DFT results

| compound | space group | system | method | remark | E_f [eV] |
|---|---|---|---|---|---|
| tetragonal Nb₂CrRuN₂ | P4mm | neutral vacant nitrogen site (next to 1 Cr and 5 Nb), 24 atoms per supercell, pure elements as reference | HSE | doubtful: it includes the strain energy of another functional's geometry | 0.19 |